a-Sn0.34In0.31Al0.27Ga0.08Ox by r2SCAN (remark: a learned potential made the glass) → ε_s 12.684
a-Ge–As–Te–Se (23 at.% Ge, 27 at.% As, 36 at.% Te and 14 at.% Se) by r2SCAN (remark: a learned potential made the glass) → ε_s 17.519
a-Si-Mg-O-N (cation ratio Si:Mg = 57:43, N/(N+O) = 0.27) by r2SCAN (remark: a learned potential made the glass) → ε_s 8.190
a-Hf-Si-Al-O-N (cation ratio Hf:Si:Al = 55:35:10, N/(N+O) = 0.38) by r2SCAN (remark: a learned potential made the glass) → ε_s 15.548
a-Si0.62Li0.21Al0.17Ox by r2SCAN (remark: a learned potential made the glass) → ε_s 5.239
a-Al0.58B0.23Si0.19Ox by r2SCAN (remark: a learned potential made the glass) → ε_s 6.259
amorphous Al46Hf28Si20La6 oxide by r2SCAN (remark: a learned potential made the glass) → ε_s 10.680
a-As–Se (9 at.% As and 91 at.% Se) by r2SCAN (remark: a learned potential made the glass) → ε_s 8.407
amorphous aluminum scandium oxide (Sc/(Al+Sc) = 0.31) by r2SCAN (remark: a learned potential made the glass) → ε_s 11.049
a-Sn0.54In0.29Ge0.17Ox by r2SCAN (remark: a learned potential made the glass) → ε_s 13.970
a-In–As–Se (9 at.% In, 40 at.% As and 51 at.% Se) by r2SCAN (remark: a learned potential made the glass) → ε_s 13.501
amorphous yttrium aluminum oxide (Al/(Y+Al) = 0.09) by r2SCAN (remark: a learned potential made the glass) → ε_s 16.656
amorphous Ge25Se75 by r2SCAN (remark: a learned potential made the glass) → ε_s 8.148
a-Ta0.59Sc0.23Ti0.13La0.05Ox by r2SCAN (remark: a learned potential made the glass) → ε_s 21.203
amorphous germanium titanium silicon oxide (Ti/(Ge+Ti+Si) = 0.22, Si/(Ge+Ti+Si) = 0.1) by r2SCAN (remark: a learned potential made the glass) → ε_s 7.133
a-Zr-Hf-O (cation ratio Zr:Hf = 64:36) by r2SCAN (remark: a learned potential made the glass) → ε_s 21.752
a-InMgOx (In:Mg = 91:9) by r2SCAN (remark: a learned potential made the glass) → ε_s 16.397
a-Hf0.62Ta0.28Bi0.1Ox by r2SCAN (remark: a learned potential made the glass) → ε_s 19.138
a-Si-Sr-O-N (cation ratio Si:Sr = 83:17, N/(N+O) = 0.63) by r2SCAN (remark: a learned potential made the glass) → ε_s 8.739
a-Sn0.42Zn0.27Al0.25Ga0.06Ox by r2SCAN (remark: a learned potential made the glass) → ε_s 12.693
a-B0.51Al0.21Si0.16Ca0.12Ox by r2SCAN (remark: a learned potential made the glass) → ε_s 5.392
amorphous Ge36As26Te38 by r2SCAN (remark: a learned potential made the glass) → ε_s 25.116
amorphous Zr-doped HfO2 (18 cation % Zr) by r2SCAN (remark: a learned potential made the glass) → ε_s 21.457
a-Ge–Te–Se (30 at.% Ge, 43 at.% Te and 27 at.% Se) by r2SCAN (remark: a learned potential made the glass) → ε_s 20.405